Relaxed structures from a DFT study of Si on C's site at the Lomer edge dislocation in C (Fd-3m)

They can include metastable forms and reference structures, such as a clean host or a free molecule. Learned potentials proposed many of the starting structures, and made any amorphous part.

The defect in the dipole's cell (C559Si), relaxed in r2SCAN:
560
Lattice="12.608 -12.6352 -1.2587 12.6073 12.6352 1.2585 0 0 10.0687" pbc="T T T"
C 12.624 -11.271 -0.001
C 13.988 -10.379 -0.001
C 11.493 -10.333 -0.001
C 12.91 -7.665 -0.001
C 15.447 -7.688 -0.001
C 7.976 -7.561 -0.001
C 10.437 -7.631 -0.001
C 11.687 -6.757 -0.001
C 14.191 -6.77 -0.001
C 16.753 -6.783 -0.001
C 6.722 -6.729 -0.001
C 9.226 -6.736 -0.001
C 5.48 -4.227 -0.001
C 7.963 -4.227 -0.001
C 10.4 -4.128 -0.001
C 12.866 -4.07 -0.001
C 15.411 -4.036 -0.001
C 18.016 -3.975 -0.001
C 20.643 -3.975 -0.001
C 6.722 -3.43 -0.001
C 4.309 -3.301 -0.001
C 9.135 -3.301 -0.001
C 11.558 -3.188 -0.001
C 14.062 -3.149 -0.001
C 16.646 -3.094 -0.002
C 22.013 -3.094 -0.002
C 19.33 -3.005 -0.002
C 5.922 -0.846 -0.001
C 7.521 -0.846 -0.001
C 0.986 -0.472 -0.001
C 3.497 -0.544 -0.001
C 9.947 -0.544 -0.001
C 12.458 -0.472 -0.001
C 14.987 -0.427 -0.003
C 23.671 -0.426 -0.003
C 17.6 -0.34 -0.017
C 21.059 -0.34 -0.017
C 12.475 -12.159 1.258
C 14.069 -9.484 1.258
C 11.567 -9.44 1.259
C 12.871 -8.561 1.259
C 15.414 -8.6 1.258
C 10.404 -8.5 1.26
C 6.722 -5.894 1.26
C 9.226 -5.887 1.26
C 11.687 -5.873 1.258
C 14.19 -5.863 1.258
C 16.753 -5.854 1.258
C 19.33 -5.849 1.258
C 5.467 -5.062 1.259
C 7.976 -5.062 1.259
C 10.437 -4.998 1.258
C 12.908 -4.966 1.258
C 15.445 -4.947 1.258
C 18.034 -4.908 1.258
C 6.722 -2.622 1.258
C 4.376 -2.435 1.258
C 9.067 -2.435 1.258
C 11.466 -2.295 1.258
C 13.976 -2.254 1.258
C 16.579 -2.191 1.258
C 22.08 -2.191 1.258
C 19.33 -2.084 1.258
C 5.636 -1.672 1.258
C 7.807 -1.672 1.258
C 3.315 -1.431 1.258
C 10.128 -1.431 1.258
C 12.601 -1.358 1.258
C 15.134 -1.309 1.258
C 23.525 -1.309 1.258
C 17.77 -1.201 1.258
C 20.888 -1.201 1.258
C 5.169 1.191 1.258
C 8.274 1.191 1.258
C 2.54 1.312 1.258
C 10.904 1.312 1.258
C 13.427 1.364 1.258
C 15.874 1.439 1.258
C 22.785 1.439 1.258
C 18.121 1.536 1.258
C 20.538 1.537 1.258
C 6.721 2.075 1.258
C 3.978 2.186 1.258
C 9.465 2.186 1.258
C 12.063 2.256 1.258
C 14.558 2.302 1.258
C 16.946 2.423 1.258
C 21.713 2.423 1.258
Si 19.329 2.667 1.258
C 5.427 4.905 1.258
C 8.016 4.905 1.258
C 10.604 4.947 1.258
C 13.141 4.97 1.258
C 15.614 5.004 1.258
C 18.076 5.075 1.258
C 6.722 5.846 1.258
C 9.298 5.853 1.258
C 11.86 5.865 1.258
C 14.364 5.878 1.258
C 16.825 5.899 1.258
C 15.651 8.507 1.258
C 10.641 8.6 1.258
C 13.185 8.566 1.258
C 14.493 9.447 1.258
C 11.989 9.486 1.258
C 12.611 -11.272 2.517
C 13.983 -10.378 2.517
C 11.474 -10.334 2.518
C 12.912 -7.664 2.517
C 15.447 -7.688 2.517
C 10.44 -7.627 2.52
C 7.995 -7.54 2.536
C 11.69 -6.756 2.518
C 14.191 -6.77 2.517
C 16.753 -6.782 2.517
C 6.722 -6.721 2.524
C 9.235 -6.723 2.528
C 5.48 -4.226 2.517
C 7.964 -4.226 2.517
C 10.4 -4.127 2.517
C 12.866 -4.069 2.516
C 15.411 -4.036 2.517
C 18.016 -3.975 2.517
C 20.643 -3.975 2.517
C 6.722 -3.429 2.517
C 4.309 -3.3 2.517
C 9.135 -3.3 2.517
C 11.558 -3.187 2.516
C 14.062 -3.149 2.516
C 16.646 -3.094 2.517
C 22.013 -3.094 2.517
C 19.329 -3.005 2.517
C 5.922 -0.845 2.516
C 7.521 -0.845 2.516
C 0.986 -0.472 2.517
C 3.497 -0.544 2.517
C 9.947 -0.544 2.517
C 12.458 -0.472 2.517
C 14.988 -0.426 2.519
C 23.671 -0.426 2.519
C 17.6 -0.34 2.533
C 21.059 -0.34 2.533
C 5 0.314 2.517
C 8.443 0.314 2.516
C 2.396 0.428 2.517
C 11.048 0.428 2.517
C 13.577 0.476 2.517
C 16.08 0.547 2.52
C 22.579 0.547 2.52
C 18.512 0.818 2.529
C 20.147 0.818 2.529
C 6.722 2.999 2.517
C 4.043 3.09 2.517
C 9.4 3.09 2.517
C 11.982 3.152 2.517
C 14.484 3.195 2.518
C 16.91 3.305 2.524
C 21.749 3.305 2.524
C 5.41 3.971 2.517
C 8.033 3.971 2.517
C 10.637 4.035 2.517
C 13.18 4.074 2.518
C 15.647 4.135 2.519
C 16.825 6.748 2.518
C 9.299 6.781 2.517
C 11.861 6.772 2.517
C 14.364 6.762 2.517
C 15.614 7.637 2.516
C 8.017 7.727 2.517
C 10.606 7.688 2.516
C 13.143 7.669 2.516
C 14.584 10.34 2.516
C 12.075 10.381 2.516
C 13.45 11.277 2.516
C 18.069 4.263 2.552
C 20.589 4.264 2.552
C 19.329 3.528 2.691
C 12.468 -12.159 3.775
C 14.067 -9.484 3.775
C 11.562 -9.441 3.776
C 12.869 -8.562 3.776
C 15.414 -8.6 3.775
C 10.403 -8.499 3.776
C 6.722 -5.889 3.779
C 9.231 -5.88 3.78
C 11.689 -5.872 3.776
C 14.191 -5.863 3.775
C 16.753 -5.854 3.775
C 19.33 -5.849 3.775
C 5.466 -5.058 3.777
C 7.978 -5.058 3.777
C 10.44 -4.993 3.778
C 12.909 -4.965 3.775
C 15.445 -4.947 3.775
C 18.034 -4.908 3.775
C 6.722 -2.62 3.775
C 4.376 -2.434 3.775
C 9.068 -2.434 3.775
C 11.467 -2.295 3.775
C 13.976 -2.255 3.776
C 16.577 -2.194 3.779
C 22.082 -2.194 3.779
C 19.33 -2.086 3.778
C 5.636 -1.671 3.775
C 7.807 -1.671 3.775
C 3.314 -1.43 3.775
C 10.129 -1.43 3.775
C 12.602 -1.358 3.775
C 15.134 -1.311 3.777
C 23.525 -1.311 3.777
C 17.765 -1.206 3.782
C 20.893 -1.206 3.782
C 5.168 1.191 3.775
C 8.275 1.191 3.775
C 2.535 1.312 3.775
C 10.908 1.312 3.775
C 13.441 1.363 3.776
C 15.914 1.434 3.777
C 22.745 1.435 3.777
C 18.241 1.672 3.784
C 20.418 1.672 3.784
C 6.721 2.075 3.775
C 3.976 2.186 3.775
C 9.467 2.186 3.775
C 12.068 2.257 3.776
C 14.577 2.301 3.776
C 16.98 2.437 3.779
C 21.679 2.437 3.779
C 19.329 2.629 3.832
C 5.427 4.905 3.775
C 8.016 4.905 3.775
C 10.604 4.947 3.775
C 13.14 4.971 3.776
C 15.611 5.008 3.778
C 18.056 5.096 3.794
C 6.722 5.846 3.775
C 9.298 5.853 3.775
C 11.86 5.865 3.775
C 14.361 5.879 3.776
C 16.816 5.912 3.786
C 15.651 8.508 3.775
C 10.64 8.6 3.775
C 13.185 8.566 3.775
C 14.493 9.448 3.775
C 11.988 9.487 3.775
C 12.608 -11.273 5.034
C 13.981 -10.379 5.034
C 11.472 -10.335 5.034
C 12.91 -7.665 5.034
C 15.447 -7.688 5.034
C 7.98 -7.559 5.034
C 10.439 -7.628 5.034
C 11.689 -6.756 5.034
C 14.191 -6.771 5.034
C 16.753 -6.783 5.034
C 6.722 -6.727 5.034
C 9.228 -6.732 5.034
C 5.479 -4.223 5.034
C 7.964 -4.223 5.034
C 10.403 -4.124 5.034
C 12.866 -4.069 5.034
C 15.41 -4.036 5.035
C 18.016 -3.976 5.035
C 20.643 -3.976 5.035
C 6.722 -3.427 5.034
C 4.308 -3.298 5.034
C 9.136 -3.298 5.034
C 11.559 -3.185 5.034
C 14.062 -3.149 5.034
C 16.645 -3.095 5.035
C 22.014 -3.095 5.035
C 19.329 -3.005 5.035
C 5.922 -0.845 5.034
C 7.521 -0.845 5.034
C 0.982 -0.471 5.034
C 3.495 -0.544 5.034
C 9.948 -0.543 5.034
C 12.461 -0.471 5.034
C 14.995 -0.426 5.034
C 23.664 -0.426 5.034
C 17.603 -0.318 5.036
C 21.056 -0.318 5.036
C 5 0.314 5.034
C 8.444 0.314 5.034
C 2.393 0.428 5.034
C 11.05 0.428 5.034
C 13.583 0.476 5.034
C 16.096 0.546 5.034
C 22.563 0.546 5.034
C 18.526 0.841 5.037
C 20.132 0.841 5.037
C 6.721 2.999 5.034
C 4.042 3.09 5.034
C 9.401 3.09 5.034
C 11.984 3.151 5.034
C 14.489 3.194 5.034
C 16.913 3.307 5.036
C 21.745 3.307 5.036
C 5.41 3.972 5.034
C 8.033 3.971 5.034
C 10.637 4.035 5.034
C 13.182 4.074 5.034
C 15.649 4.136 5.035
C 18.083 4.238 5.042
C 20.575 4.238 5.042
C 9.298 6.781 5.034
C 11.86 6.773 5.034
C 14.362 6.764 5.034
C 16.82 6.755 5.039
C 15.611 7.642 5.036
C 8.017 7.727 5.034
C 10.606 7.688 5.034
C 13.142 7.67 5.034
C 14.584 10.341 5.034
C 12.075 10.381 5.034
C 13.449 11.277 5.034
C 19.329 3.436 5.063
C 12.468 -12.16 6.292
C 14.067 -9.484 6.292
C 11.562 -9.441 6.292
C 12.869 -8.562 6.292
C 15.414 -8.6 6.292
C 10.403 -8.499 6.291
C 6.722 -5.889 6.289
C 9.231 -5.88 6.287
C 11.689 -5.872 6.291
C 14.19 -5.863 6.292
C 16.752 -5.855 6.292
C 19.33 -5.85 6.292
C 5.466 -5.058 6.29
C 7.978 -5.058 6.29
C 10.44 -4.993 6.29
C 12.909 -4.966 6.292
C 15.444 -4.949 6.292
C 18.034 -4.909 6.292
C 6.722 -2.62 6.293
C 4.375 -2.434 6.293
C 9.068 -2.434 6.293
C 11.468 -2.294 6.292
C 13.977 -2.254 6.292
C 16.579 -2.189 6.292
C 22.08 -2.189 6.292
C 19.33 -2.08 6.292
C 5.636 -1.671 6.293
C 7.808 -1.671 6.293
C 3.314 -1.43 6.293
C 10.13 -1.43 6.293
C 12.603 -1.358 6.292
C 15.136 -1.31 6.292
C 23.523 -1.31 6.292
C 17.769 -1.193 6.292
C 20.889 -1.194 6.292
C 5.168 1.191 6.292
C 8.276 1.191 6.292
C 2.534 1.312 6.292
C 10.909 1.312 6.292
C 13.443 1.363 6.292
C 15.917 1.434 6.292
C 22.741 1.434 6.292
C 18.242 1.672 6.292
C 20.417 1.672 6.292
C 6.721 2.075 6.292
C 3.976 2.186 6.292
C 9.467 2.186 6.292
C 12.07 2.257 6.292
C 14.58 2.3 6.292
C 16.981 2.438 6.292
C 21.678 2.438 6.292
C 19.329 2.626 6.292
C 5.427 4.905 6.292
C 8.016 4.905 6.292
C 10.604 4.947 6.292
C 13.141 4.97 6.292
C 15.612 5.007 6.292
C 18.071 5.077 6.292
C 6.722 5.846 6.292
C 9.298 5.852 6.292
C 11.86 5.864 6.292
C 14.362 5.88 6.292
C 16.822 5.903 6.292
C 15.648 8.511 6.292
C 10.641 8.599 6.293
C 13.185 8.566 6.293
C 11.988 9.486 6.293
C 14.491 9.45 6.292
C 11.474 -10.334 7.549
C 10.44 -7.627 7.548
C 7.995 -7.54 7.531
C 11.69 -6.756 7.55
C 6.722 -6.721 7.543
C 9.235 -6.723 7.539
C 15.41 -4.037 7.55
C 18.016 -3.976 7.55
C 20.643 -3.976 7.55
C 16.645 -3.095 7.549
C 22.014 -3.095 7.549
C 19.33 -3.005 7.549
C 17.603 -0.318 7.549
C 21.056 -0.318 7.549
C 16.096 0.546 7.55
C 22.563 0.546 7.55
C 18.526 0.841 7.548
C 20.132 0.841 7.548
C 16.913 3.307 7.548
C 21.745 3.307 7.548
C 19.329 3.436 7.522
C 15.649 4.136 7.549
C 18.083 4.238 7.543
C 20.575 4.238 7.543
C 16.82 6.755 7.546
C 15.611 7.642 7.548
C 12.611 -11.272 7.55
C 13.983 -10.379 7.55
C 12.912 -7.665 7.55
C 15.447 -7.688 7.551
C 14.191 -6.771 7.55
C 16.753 -6.783 7.551
C 5.48 -4.226 7.55
C 7.964 -4.226 7.55
C 10.4 -4.128 7.55
C 12.866 -4.07 7.551
C 6.722 -3.429 7.551
C 4.309 -3.3 7.551
C 9.135 -3.3 7.551
C 11.558 -3.187 7.551
C 14.062 -3.149 7.55
C 5.922 -0.845 7.551
C 7.521 -0.845 7.551
C 0.982 -0.471 7.551
C 3.495 -0.544 7.551
C 9.948 -0.544 7.551
C 12.461 -0.472 7.551
C 14.995 -0.426 7.55
C 23.664 -0.426 7.55
C 5 0.314 7.551
C 8.444 0.314 7.551
C 2.393 0.428 7.551
C 11.05 0.428 7.551
C 13.583 0.476 7.551
C 6.721 2.999 7.551
C 4.042 3.09 7.551
C 9.401 3.09 7.551
C 11.984 3.151 7.551
C 14.489 3.194 7.55
C 5.41 3.971 7.551
C 8.033 3.971 7.551
C 10.637 4.035 7.551
C 13.182 4.073 7.55
C 9.299 6.78 7.551
C 11.861 6.772 7.551
C 14.362 6.763 7.55
C 8.017 7.727 7.551
C 10.607 7.686 7.551
C 13.142 7.669 7.551
C 14.583 10.341 7.551
C 12.074 10.381 7.551
C 13.447 11.277 7.551
C 12.475 -12.159 8.809
C 14.069 -9.484 8.809
C 11.567 -9.441 8.808
C 12.871 -8.561 8.808
C 15.414 -8.6 8.809
C 10.404 -8.5 8.807
C 6.722 -5.894 8.807
C 9.226 -5.887 8.807
C 11.687 -5.873 8.809
C 14.19 -5.863 8.809
C 16.752 -5.854 8.809
C 19.33 -5.85 8.809
C 5.467 -5.062 8.809
C 7.976 -5.062 8.809
C 10.437 -4.998 8.81
C 12.908 -4.966 8.809
C 15.445 -4.948 8.809
C 18.034 -4.908 8.809
C 6.722 -2.622 8.809
C 4.376 -2.435 8.809
C 9.068 -2.435 8.809
C 11.467 -2.296 8.809
C 13.975 -2.255 8.808
C 16.577 -2.194 8.805
C 22.082 -2.194 8.805
C 19.33 -2.086 8.806
C 5.636 -1.672 8.809
C 7.807 -1.672 8.809
C 3.315 -1.431 8.809
C 10.129 -1.431 8.809
C 12.602 -1.359 8.809
C 15.134 -1.311 8.808
C 23.525 -1.311 8.808
C 17.765 -1.206 8.802
C 20.893 -1.206 8.802
C 5.168 1.191 8.809
C 8.275 1.191 8.809
C 2.535 1.312 8.809
C 10.908 1.312 8.809
C 13.441 1.363 8.809
C 15.914 1.435 8.807
C 22.745 1.435 8.807
C 18.241 1.672 8.8
C 20.418 1.672 8.8
C 6.721 2.075 8.809
C 3.976 2.186 8.809
C 9.467 2.186 8.809
C 12.068 2.257 8.809
C 14.577 2.301 8.808
C 16.98 2.437 8.805
C 21.679 2.437 8.805
C 19.329 2.629 8.753
C 5.427 4.905 8.809
C 8.016 4.905 8.809
C 10.604 4.947 8.809
C 13.14 4.971 8.809
C 15.611 5.008 8.806
C 18.056 5.095 8.79
C 6.722 5.846 8.809
C 9.298 5.852 8.809
C 11.86 5.864 8.809
C 14.361 5.879 8.808
C 16.816 5.912 8.798
C 15.651 8.508 8.809
C 10.641 8.599 8.808
C 13.185 8.565 8.809
C 14.493 9.448 8.809
C 11.989 9.486 8.809
C 19.329 3.528 9.893
C 18.069 4.263 10.032
C 20.589 4.264 10.032
C 5 0.314 10.068
C 8.443 0.314 10.068
C 2.396 0.428 10.068
C 11.047 0.428 10.068
C 13.577 0.476 10.067
C 16.08 0.547 10.064
C 22.579 0.547 10.064
C 18.512 0.818 10.055
C 20.147 0.818 10.055
C 6.721 2.999 10.068
C 4.043 3.09 10.068
C 9.4 3.09 10.068
C 11.982 3.152 10.068
C 14.484 3.195 10.067
C 16.91 3.305 10.06
C 21.748 3.305 10.06
C 5.41 3.971 10.068
C 8.033 3.971 10.068
C 10.637 4.035 10.068
C 13.18 4.074 10.067
C 15.647 4.135 10.066
C 16.825 6.748 10.066
C 9.299 6.781 10.068
C 11.861 6.772 10.068
C 14.364 6.762 10.068
C 15.614 7.637 10.068
C 8.017 7.727 10.068
C 10.606 7.687 10.068
C 13.143 7.669 10.068
C 14.584 10.34 10.068
C 12.075 10.38 10.067
C 13.449 11.277 10.068
